compound & symmetry & case & theory & remark & result \\
\hline
hexagonal MoP & P-6m2 & freestanding 1.75-nm-thick (0001)-oriented thin film, conduction along [1-100] at 300 K, ordered array of 5.5 hydrogen adatoms per nm² on the upper face of 11 atomic layers ending in molybdenum on both sides & RPBE on rescaled r2SCAN geometries & not checked against measurements & ballistic conductance per width (Fermi level shifted by -0.2 eV) 13.9 G₀/nm; ballistic conductance per width (Fermi level shifted by -0.1 eV) 12.7 G₀/nm; ballistic conductance per width (Fermi level shifted by +0.1 eV) 12.7 G₀/nm; ballistic conductance per width (Fermi level shifted by +0.2 eV) 13.3 G₀/nm \\
cubic Ir & Fm-3m & freestanding 0.68-nm-thick (110)-oriented thin film, slab of 5 atomic layers, ordered Cl adlayer (9.5 atoms/nm²) on the top surface, 300 K, transport along [001] & r²SCAN & not checked against measurements; magnetic here, unlike the bulk, perhaps spuriously; functionals differ widely on its moments; the adsorbed atoms are so close that they probably repel and overlap & ballistic conductance per width 8.87 G₀/nm; ballistic conductance per cross-sectional area 1.01 ×10¹⁵ S/m²; ratio to the bulk's ballistic conductance per area 0.499; ratio to the bulk's conductivity (at the same constant relaxation time) 0.247; share of the ballistic conductance in the majority spin channel 53 %; ratio to the clean film's ballistic conductance (along the same crystal direction) 0.777 \\
hexagonal Ru & P63/mmc & freestanding 0.21-nm-thick (0001)-oriented thin film, 1 atom thick, at 300 K, current in the [1-100] direction & PBEsol on rescaled r2SCAN geometries & not checked against measurements & ballistic conductance per width 10.1 G₀/nm; ballistic conductance per cross-sectional area 3.68 ×10¹⁵ S/m²; ratio to the bulk's ballistic conductance per area 2.60; ratio to the bulk's conductivity (at the same constant relaxation time) 2.74; share of the ballistic conductance in the majority spin channel 41 % \\
tetragonal Mo2N & I41/amd & freestanding 0.4-nm-thick (001)-oriented thin film, 6 atomic layers, 300 K, current along the less conductive in-plane <100> axis & r²SCAN & not checked against measurements & ballistic conductance per width (Fermi level shifted by -0.2 eV) 1.88 G₀/nm; ballistic conductance per width (Fermi level shifted by -0.1 eV) 1.46 G₀/nm; ballistic conductance per width (Fermi level shifted by +0.1 eV) 2.22 G₀/nm; ballistic conductance per width (Fermi level shifted by +0.2 eV) 2.36 G₀/nm \\
cubic NiSi2 & Fm-3m & freestanding 1.86-nm-thick (111)-oriented thin film, 18-atomic-layer slab, both surfaces Si-terminated, unrelaxed spacing of 0.78 Å to the subsurface Ni layer, T = 300 K, transport along [1-21] & RPBE on rescaled r2SCAN geometries & not checked against measurements & ballistic conductance per width (Fermi level shifted by -0.2 eV) 11.0 G₀/nm; ballistic conductance per width (Fermi level shifted by -0.1 eV) 12.2 G₀/nm; ballistic conductance per width (Fermi level shifted by +0.1 eV) 13.4 G₀/nm; ballistic conductance per width (Fermi level shifted by +0.2 eV) 13.8 G₀/nm \\
orthorhombic TiSi2 & Fddd & freestanding 1.49-nm-thick (001)-oriented thin film, slab of 7 atomic planes at 300 K, current flow parallel to [100], indexed with a shortest and c longest & RPBE on rescaled r2SCAN geometries & not checked against measurements & ballistic conductance per width (Fermi level shifted by -0.2 eV) 10.2 G₀/nm; ballistic conductance per width (Fermi level shifted by -0.1 eV) 9.43 G₀/nm; ballistic conductance per width (Fermi level shifted by +0.1 eV) 9.99 G₀/nm; ballistic conductance per width (Fermi level shifted by +0.2 eV) 12.6 G₀/nm \\
cubic Mo & Im-3m & freestanding 0.73-nm-thick (111)-oriented thin film, slab of 8 atomic layers, ordered N adlayer (5.8 atoms/nm²) on the top surface, 300 K, transport along [10-1] & PBEsol on rescaled r2SCAN geometries & not checked against measurements & ballistic conductance per width 3.73 G₀/nm; ballistic conductance per cross-sectional area 0.400 ×10¹⁵ S/m²; ratio to the bulk's ballistic conductance per area 0.324; ratio to the bulk's conductivity (at the same constant relaxation time) 0.0858; ratio to the clean film's ballistic conductance (along the same crystal direction) 0.526 \\
NiAl & Pm-3m & free-standing 1.21 nm thick (110) film, 6 atomic layers, with 8.6 N atoms/nm² adsorbed in an ordered layer on the top face, 300 K, current along [1-10] & r²SCAN & not checked against measurements; the adsorbed layer is unstable against desorbing as molecules & ballistic conductance per width (Fermi level shifted by -0.2 eV) 8.18 G₀/nm; ballistic conductance per width (Fermi level shifted by -0.1 eV) 8.07 G₀/nm; ballistic conductance per width (Fermi level shifted by +0.1 eV) 8.17 G₀/nm; ballistic conductance per width (Fermi level shifted by +0.2 eV) 7.52 G₀/nm \\
cubic PtAl & P213 & freestanding 0.98-nm-thick (100)-oriented thin film, 8 atomic layers, both surfaces Al/Pt-terminated and cut 0.92 Å above the next Al/Pt plane, T = 300 K, transport along the higher-conductivity in-plane <100> direction & RPBE on rescaled r2SCAN geometries & not checked against measurements & ballistic conductance per width 5.38 G₀/nm; ballistic conductance per cross-sectional area 0.422 ×10¹⁵ S/m²; ratio to the bulk's ballistic conductance per area 1.82; ratio to the bulk's conductivity (at the same constant relaxation time) 1.79 \\
cubic CoSi & P213 & freestanding 1.75-nm-thick (100)-oriented thin film, 32 atomic layers, both surfaces Co/Si-terminated and cut 0.87 Å above the next Co/Si plane, T = 300 K, transport along the higher-conductivity in-plane <100> direction & PBEsol + non-self-consistent spin-orbit coupling on rescaled r2SCAN geometries & not checked against measurements; functionals differ widely on its moments & ballistic conductance per width (Fermi level shifted by -0.2 eV) 5.52 G₀/nm; ballistic conductance per width (Fermi level shifted by -0.1 eV) 4.71 G₀/nm; ballistic conductance per width (Fermi level shifted by +0.1 eV) 5.07 G₀/nm; ballistic conductance per width (Fermi level shifted by +0.2 eV) 5.01 G₀/nm \\
tetragonal NbAs & I41md & freestanding 1.21-nm-thick (100)-oriented thin film, 7 ML, T = 300 K, I ∥ [001] & PBEsol + non-self-consistent spin-orbit coupling on rescaled r2SCAN geometries & not checked against measurements; functionals differ widely on its moments & ballistic conductance per width 2.03 G₀/nm; ballistic conductance per cross-sectional area 0.131 ×10¹⁵ S/m²; ratio to the bulk's ballistic conductance per area 6.52; ratio to the bulk's conductivity (at the same constant relaxation time) 4.02 \\
cubic RuAl & Pm-3m & freestanding 0.75-nm-thick (100)-oriented thin film, conduction along [010] at 300 K, ordered array of 5.6 hydrogen adatoms per nm² on the upper face of 5 atomic layers ending in aluminum on both sides & RPBE on rescaled r2SCAN geometries & not checked against measurements & ballistic conductance per width 4.79 G₀/nm; ballistic conductance per cross-sectional area 0.492 ×10¹⁵ S/m²; ratio to the bulk's ballistic conductance per area 0.396; ratio to the bulk's conductivity (at the same constant relaxation time) 0.374; ratio to the clean film's ballistic conductance (along the same crystal direction) 1.01 \\
WC & P-6m2 & free-standing 1.75 nm thick (11-20) film, 12 atomic layers, 300 K, current along [0001] & r²SCAN & not checked against measurements; magnetic here, unlike the bulk, perhaps spuriously; functionals differ widely on its moments & ballistic conductance per width (Fermi level shifted by -0.2 eV) 7.81 G₀/nm; ballistic conductance per width (Fermi level shifted by -0.1 eV) 7.71 G₀/nm; ballistic conductance per width (Fermi level shifted by +0.1 eV) 8.65 G₀/nm; ballistic conductance per width (Fermi level shifted by +0.2 eV) 8.79 G₀/nm \\
Mo3Si & Pm-3n & free-standing 0.46 nm thick (111) film, 7 atomic layers, both faces Si-terminated, 300 K, current along [1-21] & r²SCAN & not checked against measurements & ballistic conductance per width (Fermi level shifted by -0.2 eV) 1.08 G₀/nm; ballistic conductance per width (Fermi level shifted by -0.1 eV) 1.69 G₀/nm; ballistic conductance per width (Fermi level shifted by +0.1 eV) 2.47 G₀/nm; ballistic conductance per width (Fermi level shifted by +0.2 eV) 1.96 G₀/nm \\
hexagonal Co & P63/mmc & freestanding 0.64-nm-thick (10-10)-oriented thin film, 6 atomic layers, both surfaces Co-terminated and cleaved 0.71 Å above the next layer, T = 300 K, transport along [0001] & r2SCAN on rescaled PBEsol geometries & not checked against measurements & ballistic conductance per width (Fermi level shifted by -0.2 eV) 8.24 G₀/nm; ballistic conductance per width (Fermi level shifted by -0.1 eV) 7.21 G₀/nm; ballistic conductance per width (Fermi level shifted by +0.1 eV) 7.33 G₀/nm; ballistic conductance per width (Fermi level shifted by +0.2 eV) 8.18 G₀/nm \\
cubic Nb & Im-3m & freestanding 2.99-nm-thick (100)-oriented thin film, 18 ML, T = 300 K, I ∥ [011] & r²SCAN & not checked against measurements & ballistic conductance per width (Fermi level shifted by -0.2 eV) 58.9 G₀/nm; ballistic conductance per width (Fermi level shifted by -0.1 eV) 54.3 G₀/nm; ballistic conductance per width (Fermi level shifted by +0.1 eV) 47.7 G₀/nm; ballistic conductance per width (Fermi level shifted by +0.2 eV) 40.0 G₀/nm \\
ZrN & Fm-3m & free-standing 0.66 nm thick (111) film, 5 atomic layers, both faces Zr-terminated, 300 K, current along [10-1] & PBEsol on rescaled r2SCAN geometries & not checked against measurements & ballistic conductance per width 5.74 G₀/nm; ballistic conductance per cross-sectional area 0.677 ×10¹⁵ S/m²; ratio to the bulk's ballistic conductance per area 0.592; ratio to the bulk's conductivity (at the same constant relaxation time) 0.188; share of the ballistic conductance in the majority spin channel 33 % \\
orthorhombic IrSi & Pnma & freestanding 0.55-nm-thick (100)-oriented thin film, 6-atomic-layer slab, both surfaces Si-terminated, unrelaxed spacing of 1.00 Å to the subsurface Ir layer, T = 300 K, transport along [001] & r²SCAN & not checked against measurements & ballistic conductance per width 3.18 G₀/nm; ballistic conductance per cross-sectional area 0.444 ×10¹⁵ S/m²; ratio to the bulk's ballistic conductance per area 1.40; ratio to the bulk's conductivity (at the same constant relaxation time) 1.58 \\
CuAl2 & I4/mcm & free-standing 0.57 nm thick (110) film, 5 atomic layers, both faces Al-terminated and cut 1.35 Å above the next Al layer, with 4.9 H atoms/nm² adsorbed in an ordered layer on the top face, 300 K, current along [1-1-1] & PBEsol on rescaled r2SCAN geometries & not checked against measurements & ballistic conductance per width (Fermi level shifted by -0.2 eV) 4.81 G₀/nm; ballistic conductance per width (Fermi level shifted by -0.1 eV) 6.01 G₀/nm; ballistic conductance per width (Fermi level shifted by +0.1 eV) 5.22 G₀/nm; ballistic conductance per width (Fermi level shifted by +0.2 eV) 4.25 G₀/nm \\
cubic Cu & Fm-3m & freestanding 1.79-nm-thick (100)-oriented thin film, 10 ML, T = 300 K, I ∥ [001] & RPBE on rescaled r2SCAN geometries & not checked against measurements & ballistic conductance per width 24.1 G₀/nm; ballistic conductance per cross-sectional area 1.02 ×10¹⁵ S/m²; ratio to the bulk's ballistic conductance per area 0.969; ratio to the bulk's conductivity (at the same constant relaxation time) 0.929 \\
orthorhombic NiSi & Pnma & freestanding 0.5-nm-thick (010)-oriented thin film, 3 ML, T = 300 K, I ∥ [001] & RPBE on rescaled r2SCAN geometries & not checked against measurements & ballistic conductance per width (Fermi level shifted by -0.2 eV) 4.10 G₀/nm; ballistic conductance per width (Fermi level shifted by -0.1 eV) 4.17 G₀/nm; ballistic conductance per width (Fermi level shifted by +0.1 eV) 5.16 G₀/nm; ballistic conductance per width (Fermi level shifted by +0.2 eV) 5.66 G₀/nm \\
cubic IrAl & Pm-3m & freestanding 1.06-nm-thick (110)-oriented thin film, 5 ML, T = 300 K, I ∥ [1-10] & r²SCAN & not checked against measurements & ballistic conductance per width (Fermi level shifted by -0.2 eV) 7.21 G₀/nm; ballistic conductance per width (Fermi level shifted by -0.1 eV) 7.12 G₀/nm; ballistic conductance per width (Fermi level shifted by +0.1 eV) 6.90 G₀/nm; ballistic conductance per width (Fermi level shifted by +0.2 eV) 6.18 G₀/nm \\
cubic TiN & Fm-3m & freestanding 0.64-nm-thick (100)-oriented thin film, slab of 3 atomic layers, ordered H adlayer (5.6 atoms/nm²) on the top surface, 300 K, transport along [001] & PBEsol on rescaled r2SCAN geometries & not checked against measurements & ballistic conductance per width (Fermi level shifted by -0.2 eV) 7.17 G₀/nm; ballistic conductance per width (Fermi level shifted by -0.1 eV) 7.05 G₀/nm; ballistic conductance per width (Fermi level shifted by +0.1 eV) 7.16 G₀/nm; ballistic conductance per width (Fermi level shifted by +0.2 eV) 8.05 G₀/nm \\
cubic RuSi & Pm-3m & freestanding 1.24-nm-thick (110)-oriented thin film, 6 ML, T = 300 K, I ∥ [1-10] & PBEsol + non-self-consistent spin-orbit coupling on rescaled r2SCAN geometries & not checked against measurements & ballistic conductance per width 6.92 G₀/nm; ballistic conductance per cross-sectional area 0.434 ×10¹⁵ S/m²; ratio to the bulk's ballistic conductance per area 1.01; ratio to the bulk's conductivity (at the same constant relaxation time) 0.725 \\
Au & Fm-3m & free-standing 0.44 nm thick (110) film, 3 atomic layers, 300 K, current along [1-10] & PBEsol on rescaled r2SCAN geometries & not checked against measurements & ballistic conductance per width (Fermi level shifted by -0.2 eV) 5.58 G₀/nm; ballistic conductance per width (Fermi level shifted by -0.1 eV) 5.68 G₀/nm; ballistic conductance per width (Fermi level shifted by +0.1 eV) 5.86 G₀/nm; ballistic conductance per width (Fermi level shifted by +0.2 eV) 5.95 G₀/nm \\
cubic Al & Fm-3m & freestanding 0.46-nm-thick (111)-oriented thin film, 2 ML, T = 300 K, I ∥ [10-1] & PBEsol on rescaled r2SCAN geometries & not checked against measurements & ballistic conductance per width 10.8 G₀/nm; ballistic conductance per cross-sectional area 1.80 ×10¹⁵ S/m²; ratio to the bulk's ballistic conductance per area 1.24; ratio to the bulk's conductivity (at the same constant relaxation time) 1.09 \\
cubic CoSi2 & Fm-3m & freestanding 0.75-nm-thick (110)-oriented thin film, 4 ML, T = 300 K, I ∥ [1-10] & RPBE on rescaled r2SCAN geometries & not checked against measurements & ballistic conductance per width 7.17 G₀/nm; ballistic conductance per cross-sectional area 0.729 ×10¹⁵ S/m²; ratio to the bulk's ballistic conductance per area 0.931; ratio to the bulk's conductivity (at the same constant relaxation time) 0.560 \\
orthorhombic Ni2Si & Pnma & freestanding 0.35-nm-thick (001)-oriented thin film, 6-atomic-layer slab, both surfaces Ni-terminated, unrelaxed spacing of 0.64 Å to the subsurface Si layer, T = 300 K, transport along [100] & r²SCAN & not checked against measurements & ballistic conductance per width (Fermi level shifted by -0.2 eV) 3.33 G₀/nm; ballistic conductance per width (Fermi level shifted by -0.1 eV) 3.58 G₀/nm; ballistic conductance per width (Fermi level shifted by +0.1 eV) 2.55 G₀/nm; ballistic conductance per width (Fermi level shifted by +0.2 eV) 2.23 G₀/nm \\
cubic Al3Sc & Pm-3m & freestanding 0.72-nm-thick (110)-oriented thin film, conduction along [1-10] at 300 K, ordered array of 4.2 oxygen adatoms per nm² on the upper face of 5 atomic layers ending in aluminum on both sides & PBEsol on rescaled r2SCAN geometries & not checked against measurements & ballistic conductance per width (Fermi level shifted by -0.2 eV) 3.47 G₀/nm; ballistic conductance per width (Fermi level shifted by -0.1 eV) 2.88 G₀/nm; ballistic conductance per width (Fermi level shifted by +0.1 eV) 2.97 G₀/nm; ballistic conductance per width (Fermi level shifted by +0.2 eV) 3.16 G₀/nm \\
tetragonal MoSi2 & I4/mmm & freestanding 1.17-nm-thick (001)-oriented thin film, 9-atomic-layer slab, both surfaces Si-terminated, unrelaxed spacing of 1.29 Å to the subsurface Mo layer, ordered O adlayer (9.7 atoms/nm²) on the top surface, T = 300 K, transport along [110] & r²SCAN & not checked against measurements; partly reconstructed from the ideal cut & ballistic conductance per width (Fermi level shifted by -0.2 eV) 4.66 G₀/nm; ballistic conductance per width (Fermi level shifted by -0.1 eV) 3.34 G₀/nm; ballistic conductance per width (Fermi level shifted by +0.1 eV) 4.19 G₀/nm; ballistic conductance per width (Fermi level shifted by +0.2 eV) 5.07 G₀/nm \\
cubic Pt & Fm-3m & freestanding 0.45-nm-thick (111)-oriented thin film, 2 ML, T = 300 K, I ∥ [1-21] & r2SCAN on rescaled PBEsol geometries & not checked against measurements & ballistic conductance per width 11.5 G₀/nm; ballistic conductance per cross-sectional area 1.96 ×10¹⁵ S/m²; ratio to the bulk's ballistic conductance per area 0.950; ratio to the bulk's conductivity (at the same constant relaxation time) 0.938 \\
cubic W & Im-3m & freestanding 0.67-nm-thick (110)-oriented thin film, 3 ML, T = 300 K, I ∥ [001] & r²SCAN & not checked against measurements & ballistic conductance per width (Fermi level shifted by -0.2 eV) 13.3 G₀/nm; ballistic conductance per width (Fermi level shifted by -0.1 eV) 12.1 G₀/nm; ballistic conductance per width (Fermi level shifted by +0.1 eV) 10.8 G₀/nm; ballistic conductance per width (Fermi level shifted by +0.2 eV) 10.9 G₀/nm \\